{"compound": "Ti4Ga3Al", "space_group": "Pmm2", "system": "on the lattice of Zr4Ga3Al", "method": "PBEsol", "near-Fermi-level density of states (DOS, window half-width ≈ 0.2 eV) [states/eV per atom]": 0.953, "G_VRH [GPa]": 35.12, "Hill Young's modulus E_H [GPa]": 85.56, "Poisson's ratio from the Hill-averaged bulk and shear moduli": 0.218, "isotropic aggregate V_P [km/s]": 4.563, "polycrystalline shear wave velocity [km/s]": 2.740}
{"compound": "A15 Ta3Au", "space_group": "Pm-3n", "system": "+2.4% uniaxial strain along [110]", "method": "PBEsol", "near-Fermi-level density of states (DOS, window half-width ≈ 0.2 eV) [states/eV per atom]": 1.423, "strain energy E_s [meV per atom]": 3.506, "stress along the uniaxial loading direction (positive for tension) [GPa]": 3.403}
{"compound": "Pd2NpSi2", "space_group": "I4/mmm, no. 139", "method": "rMS-RPBEl", "remark": "not the ground state", "near-Fermi-level density of states (DOS, window half-width ≈ 0.2 eV) [states/eV per atom]": 1.911, "near-E_F spin polarization [%]": 65.89, "maximum local spin moment [Bohr magnetons]": 3.595}
{"compound": "VZrHfSe6", "space_group": "R3, no. 146", "system": "at the lattice parameters of HfZrVS6", "method": "MGGAC", "near-Fermi-level density of states (DOS, window half-width ≈ 0.2 eV) [states/eV per atom]": 0.458, "near-E_F spin polarization [%]": 78.86, "maximum local spin moment [Bohr magnetons]": 1.544}
{"compound": "rhodplumsite (Pb2Rh3S2)", "system": "(0001)-plane biaxial strain: -1.6%", "method": "optB88-vdW", "near-Fermi-level density of states (DOS, window half-width ≈ 0.2 eV) [states/eV per atom]": 0.463, "strain energy E_s [meV per atom]": 5.121, "average in-plane stress (tensile positive) [GPa]": -2.938}
{"compound": "silver(I) oxide", "space_group": "R-3m, no. 166", "system": "(0001) biaxial strain, ε_∥ = +3.6%, ε_⊥ = 0", "method": "r²SCAN", "near-Fermi-level density of states (DOS, window half-width ≈ 0.2 eV) [states/eV per atom]": 0.667, "strain energy E_s [meV per atom]": 19.74, "average in-plane stress (tensile positive) [GPa]": 5.872}
{"compound": "MnLuLi2Se4", "space_group": "P2/m, no. 10", "method": "r²SCAN", "near-Fermi-level density of states (DOS, window half-width ≈ 0.2 eV) [states/eV per atom]": 0.245, "near-E_F spin polarization [%]": 98.94, "maximum local spin moment [Bohr magnetons]": 4.067}
{"compound": "AuAgZr6", "space_group": "Pm-3, no. 200", "method": "SG4", "near-Fermi-level density of states (DOS, window half-width ≈ 0.2 eV) [states/eV per atom]": 1.153}
{"compound": "SnNi2Y2", "space_group": "Immm, no. 71", "system": "at the lattice parameters of Y2Ni2Al", "method": "r²SCAN", "near-Fermi-level density of states (DOS, window half-width ≈ 0.2 eV) [states/eV per atom]": 0.692}
{"compound": "Sn2InLu", "space_group": "P4/nmm, no. 129", "system": "shear strain of +1.5% between the [110] and [001] directions", "method": "r2SCAN-L", "near-Fermi-level density of states (DOS, window half-width ≈ 0.2 eV) [states/eV per atom]": 0.432}
{"compound": "CoRu3WTi3", "space_group": "P4mm, no. 99", "method": "LDA", "near-Fermi-level density of states (DOS, window half-width ≈ 0.2 eV) [states/eV per atom]": 0.734, "near-E_F spin polarization [%]": -7.67, "maximum local spin moment [Bohr magnetons]": 0.317}
{"compound": "Ti2LaBaO6", "space_group": "P4/mmm, no. 123", "system": "5 GPa", "method": "BLYP", "near-Fermi-level density of states (DOS, window half-width ≈ 0.2 eV) [states/eV per atom]": 0.267}
{"compound": "Mo2Ti3C2N3", "space_group": "R3m, no. 160", "method": "AM05", "near-Fermi-level density of states (DOS, window half-width ≈ 0.2 eV) [states/eV per atom]": 0.445}
{"compound": "NiSi2P3", "space_group": "Imm2", "system": "+3% uniaxial strain along [001], other dimensions held", "method": "rMS-RPBEl", "near-Fermi-level density of states (DOS, window half-width ≈ 0.2 eV) [states/eV per atom]": 0.206}
{"compound": "TiCo4Al3", "space_group": "I4/mmm", "system": "at 9 GPa", "method": "PBEsol", "near-Fermi-level density of states (DOS, window half-width ≈ 0.2 eV) [states/eV per atom]": 0.703, "near-E_F spin polarization [%]": 23.98, "maximum local spin moment [Bohr magnetons]": 0.157}
{"compound": "Cu3Se2", "space_group": "R32, no. 155", "system": "at the lattice parameters of Pd3Se2", "method": "HSE06", "near-Fermi-level density of states (DOS, window half-width ≈ 0.2 eV) [states/eV per atom]": 0.809, "c11 [GPa]": 63.00, "c12 [GPa]": 34.65, "c13 [GPa]": 40.92, "c33 [GPa]": 24.62, "c44 [GPa]": 3.96}
{"compound": "hcp Al", "space_group": "P63/mmc", "system": "+5.4% shear strain between [0001] and [11-20]", "method": "PBEsol", "near-Fermi-level density of states (DOS, window half-width ≈ 0.2 eV) [states/eV per atom]": 0.421, "⟨v_F⟩ [10⁵ m/s]": 14.40}
{"compound": "SnLa4Se3", "space_group": "I4/mmm, no. 139", "system": "uniaxial strain ∥ [110]: -2.25%", "method": "r²SCAN", "near-Fermi-level density of states (DOS, window half-width ≈ 0.2 eV) [states/eV per atom]": 0.426, "strain energy E_s [meV per atom]": 3.641, "stress along the uniaxial loading direction (positive for tension) [GPa]": -1.646}
{"compound": "Al5As2Sb3", "space_group": "R-3m, no. 166", "system": "uniaxial strain ∥ [0001]: +2%", "method": "HSE06", "near-Fermi-level density of states (DOS, window half-width ≈ 0.2 eV) [states/eV per atom]": 0.317}
{"compound": "BiIn2Ag6Sb", "space_group": "P-6m2, no. 187", "method": "optPBE-vdW", "near-Fermi-level density of states (DOS, window half-width ≈ 0.2 eV) [states/eV per atom]": 0.412}
{"compound": "V2Nb2B3", "space_group": "C2/m, no. 12", "method": "PBEsol", "near-Fermi-level density of states (DOS, window half-width ≈ 0.2 eV) [states/eV per atom]": 0.468, "G_VRH [GPa]": 121.5, "Hill Young's modulus E_H [GPa]": 301.9, "Poisson's ratio from the Hill-averaged bulk and shear moduli": 0.243, "isotropic aggregate V_P [km/s]": 7.528, "polycrystalline shear wave velocity [km/s]": 4.387}
{"compound": "Ta2ZrSi2", "space_group": "P4/mbm, no. 127", "method": "WC", "near-Fermi-level density of states (DOS, window half-width ≈ 0.2 eV) [states/eV per atom]": 0.250}
{"compound": "Ni2TaSi2", "space_group": "I4/mmm, no. 139", "method": "TM", "near-Fermi-level density of states (DOS, window half-width ≈ 0.2 eV) [states/eV per atom]": 0.481}
{"compound": "Ni2SrP2", "space_group": "I4/mmm, no. 139", "method": "WC", "near-Fermi-level density of states (DOS, window half-width ≈ 0.2 eV) [states/eV per atom]": 0.629}